Calculated properties

crystal; symmetry; method; calculated band gap [eV]
GdCo5; P6/mmm; GGA-PBE; 0.00